a-SiO2 with 4.1 surface OH sites per nm², band of the O-H stretch of weakly hydrogen-bonded OH bonded to Si (2 modes per cell) at the reacting site after the step O-H* + O-MoCl4* → (O)2MoCl3* + HCl (earlier: MoCl5 binds at O-H and loses Cl as HCl), in-plane cell area of 1.5 nm² by rev-vdW-DF2 (remark: such values missed their lab check in r2SCAN+rVV10; one small patch, and a learned potential made the glass; the product may have lower forms) => harmonic band position averaged over modes with intensities as weights 3551 cm-1
amorphous In-Ga-Zn-O (In:Ga:Zn = 5:1:6), O atom (bonded to 3 In and 1 Zn; 3.32 Å from the defect) at an O vacancy holding one H (charge +1; as H on metal; the missing O was bonded to 2 In and 2 Zn; nearest metals Zn at 2.0 Å, In at 2.3 Å, Zn at 2.4 Å, In at 2.5 Å and Zn at 2.9 Å) by r2SCAN (remark: not checked against measurements; a learned potential made the glass; without the cell's charged background, about 0.2 eV higher per unit of positive charge; with the core hole its sign may differ) => initial-state O 1s binding energy relative to the average for oxygen in the defect-free film -0.12 eV, ΔE_B(O 1s, initial state) with respect to the same site in the defect-free cell 0.07 eV
Mo (110), bare, MoCl5 adsorbed on a full inhibitor layer of 1,2,4-triazole (bound by triazole → C2H3N3*; 2.6 per nm²), A = 1.54 nm² per cell by transition-state theory on rev-vdW-DF2//r2SCAN+rVV10 (remark: not checked against measurements; with estimated vibrations) => Arrhenius activation energy E_a,des for desorption of the intact molecule, T = 400 °C 1.97 eV, 250 °C rate constant for desorption as the intact molecule, as log10(k/s⁻¹) -1.0, 400 °C rate constant for desorption as the intact molecule, as log10(k/s⁻¹) 3.3, 550 °C rate constant for desorption as the intact molecule, as log10(k/s⁻¹) 6.0
Tb-substituted polar orthorhombic ZrO2 with Tb on 6.25% of cation sites and 1.56% of the O sites vacant to compensate it, 0 GPa, Zr30Tb2O63 quasirandom supercell, single configuration, single domain, 1-axis on the long axis, 3-axis on the polarization vector as defined from cubic fluorite by r2SCAN+rVV10 => clamped-ion piezoelectric constant e33 0.61 C/m², internal-strain part of the piezoelectric stress constant e33 -1.84 C/m², unrelaxed-ion elastic constant C33 421 GPa
zinc-blende-type Al0.83Sc0.17N alloyed with In at a cation fraction of 2.08%, cell and ions relaxed to zero stress, single Al39Sc8InN48 SQS cell by r2SCAN+rVV10 => mean Al charge state from Bader partitioning, positive for electron loss 2.49 e, mean Sc charge state from Bader partitioning, positive for electron loss 1.87 e, mean In charge state from Bader partitioning, positive for electron loss 1.48 e, mean N charge state from Bader partitioning, positive for electron loss -2.36 e
bare Ru(0001), reaction Ru(tmm)(CO)3 → Ru(tmm)(CO)2* + CO* (Ru(tmm)(CO)3 = tricarbonyl(trimethylenemethane)ruthenium) at a full inhibitor layer of bis(dimethylamino)dimethylsilane (bound by SiMe2(NMe2)2 → SiC6H17N2* + ½ H2; 1.9 per nm²), less one molecule per cell,, 1.57 nm² cell, gas at 10 Pa by transition-state theory on r2SCAN+rVV10 (remark: not checked against measurements; from a constrained structure, not a true saddle; the product can fall back, so it assumes a further step that takes 1 s; with estimated vibrations) => log10(net TOF / s⁻¹) at 150 °C, without competing reactions 1.5, log10(net TOF / s⁻¹) at 250 °C, without competing reactions 1.2, log10(net TOF / s⁻¹) at 350 °C, without competing reactions 1.0
β-Si3N4(0001) with 6.0 OH and 6.0 NH per nm², reaction N-H* + Mo(NMe2)4 → N-Mo(NMe2)3* + HNMe2 (Mo(NMe2)4 = tetrakis(dimethylamido)molybdenum), 1.50 nm² cell by ωB97M-V//r2SCAN+rVV10 (remark: r2SCAN+rVV10 missed its lab check on barriers; a higher saddle may lie on the way; an unconfirmed saddle; its electronic state is in doubt; the slab has a lower form) => surface reaction barrier starting from the adsorbed state 1.24 eV, energy of the transition state with respect to the separated reactants 0.37 eV
gaseous SeHMe, name: hydrido(methyl)selenium by binary-encounter-Bethe (BEB) theory on Hartree-Fock orbitals with an ωB97M-V threshold (remark: not checked against measurements) => total electron-impact ionization cross section at 70 eV 7.71 Å², total electron-impact ionization cross section at 100 eV 7.24 Å², total electron-impact ionization cross section at 200 eV 5.44 Å², total electron-impact ionization cross section at 500 eV 3.06 Å², total electron-impact ionization cross section at 1000 eV 1.82 Å²
gaseous Re(NMe2)⁻, sextet, anion of: (dimethylamido)rhenium by ωB97X-D3(BJ) => distance between the rhenium and nitrogen atoms 2.073 Å
Ir (iridium) (#225), freestanding 3.11 nm (111) film, 14 atomic planes, ordered array of 7.8 H adatoms per nm² on the upper surface, at 300 K, current flow in the [10-1] direction by PBEsol + non-self-consistent spin-orbit coupling on rescaled r2SCAN geometries (remark: not checked against measurements) => ballistic conductance per unit width 55.6 G₀/nm, specific ballistic conductance G_b/A 1.39 ×10¹⁵ S/m², (G_bal/A)/(G_bal/A)_bulk 0.716, conductivity relative to bulk at the same constant relaxation time 0.530, ballistic conductance relative to the clean film along the same crystal direction 0.820
amorphous In-Ga-Zn-O (In:Ga:Zn = 1:2:1), O atom (bonded to 3 Ga; 3.39 Å from the defect) at interstitial H (charge +1; as a hydroxyl; nearest metals Zn at 2.4 Å, Zn at 2.5 Å, Zn at 2.7 Å, Ga at 3.1 Å and Ga at 3.1 Å) by r2SCAN (remark: such values missed their lab check; a learned potential made the glass) => ¹⁷O NMR quadrupolar coupling parameter C_Q 5.49 MHz, quadrupole asymmetry parameter η 0.23
gaseous Zn(NH2)2, name: diamidozinc by r2SCAN-D4//ωB97X-D3(BJ) (remark: not checked against measurements; the ion is at best metastable) => adiabatic electron affinity E_ea -0.15 eV, VDE of the anion 0.55 eV
amorphous indium-gallium oxide (2:1 In:Ga), Ga atom (bonded to 5 O; 2.93 Å from the defect) at interstitial H (charge +1; as a hydroxyl; nearest metals In at 2.4 Å, In at 2.6 Å, In at 2.7 Å, In at 2.7 Å and Ga at 2.9 Å) by HSE06 on r2SCAN geometries (remark: such values missed their lab check; a learned potential made the glass) => ⁷¹Ga quadrupole coupling C_Q (eQV_zz/h) 12.5 MHz
θ-alumina (#12), N incorporated on the O sublattice, lowest-energy configuration for each charge state by DD-r2SCAN (remark: the supercell may bias an open shell's anisotropy; not checked against measurements) => lowest principal value of the force dipole tensor at defect charge q = 0 (positive when it dilates the crystal) 0.9 eV, intermediate eigenvalue of the elastic dipole tensor in charge state 0 (positive for lattice expansion) 4.2 eV, largest principal value of the elastic dipole tensor in charge state 0 (positive for lattice expansion) 4.9 eV
w-ZnO containing uncompensated V_O at 4.17% of the O sites, monodomain state, Zn48O46 cell at its equilibrium lattice parameters by PBEsol (remark: not checked against measurements) => elastic stiffness C11 194 GPa, elastic stiffness C12 114 GPa, elastic stiffness C13 97 GPa, elastic stiffness C33 198 GPa, elastic stiffness C44 37 GPa
amorphous In-Ga-Zn-O (In:Ga:Zn = 1:3:2), O atom (bonded to 3 Ga; 3.03 Å from the defect) at an O vacancy (charge 0; the missing O was bonded to 3 Ga; nearest metals Ga at 1.4 Å, Ga at 1.7 Å, Ga at 2.1 Å, Ga at 3.5 Å and Ga at 3.5 Å) by HSE06 on r2SCAN geometries (remark: such values missed their lab check; a learned potential made the glass) => ¹⁷O NMR quadrupolar coupling parameter C_Q 3.91 MHz
Ca-substituted polar orthorhombic Hf0.5Zr0.5O2 with Ca on 3.12% of cation sites and 1.56% of the O sites vacant to compensate it, epitaxial constraint: polar phase (111), biaxial strain +1%, orientation of lowest energy for this phase, 1 SQS, Zr16Hf15CaO63 by HSE06 on r2SCAN+rVV10 geometries (remark: not checked against measurements) => computed band gap E_g (counting any defect levels) 5.09 eV
amorphous In-Ga-Zn oxide (In:Ga:Zn = 3:1:2), O atom (bonded to 2 In and 1 Ga; 3.17 Å from the defect) at an O vacancy holding one H (charge +1; as H on metal; the missing O was bonded to 3 In; nearest metals In at 2.0 Å, In at 2.0 Å, In at 2.2 Å, Ga at 3.5 Å and Zn at 3.7 Å) by r2SCAN (remark: not checked against measurements; a learned potential made the glass; without the cell's charged background, about 0.2 eV higher per unit of positive charge; with the core hole its sign may differ) => initial-state O 1s binding energy relative to the average for oxygen in the defect-free film 0.00 eV, ΔE_B(O 1s, initial state) with respect to the same site in the defect-free cell 0.18 eV
amorphous InGaZnO4 (cooled at 270 K/ps), O atom (bonded to 2 Ga and 1 Zn at 1.84 to 1.95 Å), defect-free, quenched sample 3 by HSE06 on r2SCAN geometries (remark: such values missed their lab check; a learned potential made the glass) => ¹⁷O NMR quadrupolar coupling parameter C_Q 4.24 MHz
pair of neutral Sc and Se atoms in vacuum, lowest-energy state found, ratio of the interatomic potential to the unscreened nuclear repulsion by scalar-relativistic r2SCAN (remark: not checked against measurements) => screening function χ at an internuclear separation of 0.25 Å 0.189, screening function χ at an internuclear separation of 0.3 Å 0.148, screening function χ at an internuclear separation of 0.35 Å 0.119, screening function χ at an internuclear separation of 0.4 Å 0.0972, screening function χ at an internuclear separation of 0.45 Å 0.0770, screening function χ at an internuclear separation of 0.5 Å 0.0613
an α-In2Se3-type monolayer of In2S3, in a form that is polar, but stacked as AbBaC, on its own relaxed lattice by LDA (remark: not checked against measurements) => energy relative to the polar form 7.46 meV per 5-atom cell
Cu2O(100) with 5.6 bridging OH/nm² (model of native copper oxide), reaction [C4H9O3P]H* + MoCl5 → [C4H9O3P]MoCl4* + HCl at a full inhibitor layer of butylphosphonic acid (bound by BuPO3H2 + OH* → PC4H10O3* + H2O; 5.6 per nm²), surface cell area 1.43 nm², p = 10 Pa by transition-state theory on rev-vdW-DF2//r2SCAN+rVV10 (remark: not checked against measurements; from a constrained structure, not a true saddle; with estimated vibrations) => log10 of the reaction probability at 400 °C -37.5
dissociation of adsorbed MoO2Cl2 into MoOCl2* and O* on Si-terminated Mo3Si(110) by RPBE//rev-vdW-DF2 (remark: this method puts whole depositions too far uphill) => ΔE_rxn (species adsorbed separately) -0.20 eV
(N2)_i in a-Ga2O3, site: beside a void, form at q = 0: N2 molecule, metal bonds: none on either N, E_C − E_F = 0 eV, reference: N2(g) by HSE06 (remark: a learned potential made the glass; not checked against measurements; without dispersion; one site in one model) => defect formation energy E^f[X^q] for q = 0 2.06 eV